First-principles data

IrAl8 in I4/mmm, at 10 GPa by HSE06 hybrid DFT => calculated energy band gap 0.00 eV